Calculated properties

| formula | space group | case | functional | remark | result |
|---|---|---|---|---|---|
| baddeleyite (ZrO2) | - | Ga-on-Zr substitution adjacent to a N-on-O substitution (Ga_{Zr}–N_{O}), charge -1, spin 1/2, on the O site with 3 Zr at a mean 2.09 Å, about C1 symmetry, nucleus: Zr with 6 O at 2.04 to 2.27 Å and 1 N at 2.20 Å, 2.2 Å from the atom with the most spin | HSE06 | this charge is never the stable one; the isotropic part is numerically unsure by about 3 MHz; the isotropic part lacks core polarization | ⁹¹Zr principal hyperfine coupling constant of smallest magnitude 13.2 MHz; ⁹¹Zr principal hyperfine coupling constant of intermediate magnitude 15.8 MHz; ⁹¹Zr principal hyperfine coupling constant of largest magnitude 17.1 MHz |
| •N≡Ga3 dangling bond with an added F, near the interface of SiO2 on polar-face GaN | - | depth 1.0 Å in the GaN, N-polar (000-1) face against SiO2, interface 2 | r2SCAN | one site in one model; a lower structure may be missing; the passivant doesn't stay bonded at the defect; the defect moves or rebonds away from this site; the same calculation in HSE06 missed its lab check | 0/-1 trap level above the GaN valence band edge 1.11 eV; -1/-2 trap level above the GaN valence band edge 1.72 eV |
| bare WC(0001), ending in W | - | ordered monolayer of the carboxylic acid C11H5F17O2 (R-COOH → RCOO* + ½ H2, R = 1H,1H,2H,2H-perfluorodecyl), 2.73 molecules per nm², 1 per cell | rev-vdW-DF2 | not checked against measurements | bare-surface work function Φ_0 5.11 eV |
| O-doped AlAs (F-43m, 6.8×10²⁰ cm⁻³, 3.12% of As sites substituted) | - | neutral dopants in a periodic supercell, lattice constants fixed at the undoped r2SCAN values, 3m site symmetry, without SOC | r2SCAN | not checked against measurements | conduction-band velocity normalised to the undoped value, after correction for supercell folding, at the energy to which one electron per dopant would fill the band 0.86; spectral weight of the unfolded conduction band at the level corresponding to one electron per dopant 70 %; O character of the CB (at E_F for 1 e⁻ per dopant) 1.7 %; projection of the pristine host conduction band onto the atom the dopant replaces, at the Fermi energy assuming one electron per dopant 1.3 % |
| In2O3 with an amorphous structure | - | O atom (of a hydroxyl; neighbours In at 2.10 Å (which has 6 O), In at 2.27 Å (6 O), In at 2.48 Å (7 O); H at 0.973 Å; 0.97 Å from the defect) at interstitial H (charge +1; as a hydroxyl; nearest metals In at 2.4 Å, In at 2.4 Å, In at 2.5 Å, In at 2.7 Å and In at 3.5 Å) | r2SCAN | not checked against measurements; a learned potential made the glass; the structure isn't a minimum in HSE06; without the cell's charged background, about 0.2 eV higher per unit of positive charge; with the core hole its sign may differ | ΔE_B(O 1s, initial state) with respect to the pristine-film O average 1.14 eV; O 1s binding energy shift in the initial-state approximation, relative to the same atom without the defect 1.56 eV |
| bare Mo(110) slab | - | Br atom (bonded to 3 Mo of the surface) of adsorbed atomic Br, θ = 0.89 nm⁻² | RPBE ΔSCF on r2SCAN+rVV10 geometries | - | BE(Br 3d5/2) relative to the Fermi edge with single-line experimental calibration 69.75 eV |
| adsorbate-free Ni(111) surface | - | ordered monolayer of the phosphonic acid C7H9O3P (R-PO(OH)2 → RPO3H* + ½ H2, R = benzyl), surface density 3.85 molecules per nm², 2 in each cell | r2SCAN+rVV10 on rev-vdW-DF2 geometries | this kind of calculation missed its lab check; such changes were mostly too negative | overlayer-induced change in work function ΔW -1.76 eV |
| H2 on Ru(0001) with 1.9 Me-amd nm⁻² preadsorbed | - | 1.59 nm² cell, Me-amd: N,N'-dimethylacetamidinate | rev-vdW-DF2 | - | net charge of the adsorbed species by Bader analysis -0.12 e; change in work function due to adsorption -0.03 eV; highest harmonic wavenumber of the adsorbate 1976 cm^-1 |
| amorphous indium-zinc oxide (2:1 In:Zn) | - | Zn atom (bonded to 4 O at 1.91 to 2.14 Å), undefected host, quenched structure no. 8 | HSE06 on r2SCAN geometries | such values missed their lab check; a learned potential made the glass | QCC C_Q for Zn-67 23.3 MHz |
| a bilayer of GaSe-type GaInS2 (S-Ga-In-S from the bottom) on GaSe midway between AbbA BccB and AbbA CaaC stacking | - | sites lettered from the bottom, anions in capitals, strained to a common lattice | optB86b-vdW | not checked against measurements | ΔV (top vacuum − bottom vacuum) -349.2 mV |
| HfZrO4 | Pc | C on O's site next to N on O's site, polar orthorhombic phase, Hf and Zr in alternate (001) planes, charge 0, spin 1/2, on the O site with 2 Hf and 2 Zr at a mean 2.19 Å and the O site with 2 Hf and 2 Zr at a mean 2.19 Å, about C1 symmetry, nucleus: Zr with 6 O at 2.01 to 2.77 Å, 1 N at 2.17 Å and 1 C at 2.20 Å, 2.2 Å from the atom with the most spin | HSE06 | the isotropic part is numerically unsure by about 3 MHz; the isotropic part lacks core polarization | ⁹¹Zr principal hyperfine coupling constant of smallest magnitude 7.41 MHz; ⁹¹Zr principal hyperfine coupling constant of intermediate magnitude 9.16 MHz; ⁹¹Zr principal hyperfine coupling constant of largest magnitude 9.40 MHz |
| Si0.5Ge0.5(100)-(2×1), with one Cl on each dimer atom | - | etch step (*Si)GeCl3 → *SiCl + GeCl2(g) (GeCl2 leaving; once the site has reacted with 2 HCl), at the Ge that starts bonded to Cl at 2.15, Cl at 2.15, Cl at 2.15 and Si at 2.43 Å, whose 2.15 Å bond breaks, whose 2.43 Å bond breaks, 1.22 nm² cell | r2SCAN+rVV10 | this method missed its lab check on barriers; includes the strain of a crowded layer; one random arrangement of the alloy | reaction barrier 0.87 eV |
| complexation of [Ce(H2O)8]³⁺ by C10H12N2O8⁴⁻ in aqueous solution, forming [Ce(C10H12N2O8)(H2O)2]⁻ and releasing 6 H2O | - | ligand, in any protonation state: ethylenediaminetetraacetate | PBE0-D3(BJ)/SMD//B3LYP-D4 with 12 explicit outer waters | the same calculation in ωB97M-V/SMD missed its lab check; the method's mean absolute error on like measurements is 3.3 log units | log10 K_assoc at T = 25 °C 31.7 |
| aniline adsorbed on hydroxylated α-Al2O3(1-102), with 4.1 terminal OH and 4.1 bridging OH per nm² | - | coverage 0.82 per nm², intact | r2SCAN+rVV10 | - | length of the shortest adsorbate-to-surface N-Al bond 2.03 Å; closest H···O hydrogen-bonding contact, adsorbate N-H as donor 1.81 Å; largest change in d(C–N) from the free to the adsorbed molecule 0.043 Å; largest change in d(N–H) from the free to the adsorbed molecule 0.025 Å |
| Si(100)-(2×1), with one H on each dimer atom | - | reaction Si-H* + B(OiPr)3 → Si-B(OiPr)2* + iPrOH (ligand exchange on a hydrogen-ended surface), 1.18 nm² cell | transition-state theory on rev-vdW-DF2//r2SCAN+rVV10 | not checked against measurements | base-10 log of the elementary-step rate constant, in s⁻¹, from the adsorbed initial state at 100 °C -14.1; base-10 log of the elementary-step rate constant, in s⁻¹, from the adsorbed initial state at 200 °C -8.4; base-10 log of the elementary-step rate constant, in s⁻¹, from the adsorbed initial state at 300 °C -4.7; base-10 log of the elementary-step rate constant, in s⁻¹, from the adsorbed initial state at 400 °C -2.0 |
| wurtzite AlN | P63mc | Ta on Al's site, charge -1, spin 3/2, about Cs symmetry, nucleus: Ta with 5 N at 2.08 to 2.79 Å, part of the defect and with the most spin | PBEsol on HSE06 geometries | transition-metal guests' couplings missed their lab check; sensitive to the k-mesh; rough, as it's sensitive to the k-mesh; the orbital term is left out, and may be large; the isotropic part lacks core polarization | anisotropic hf constant b(¹⁸¹Ta) (defined by A∥ = a + 2b) 24.9 MHz |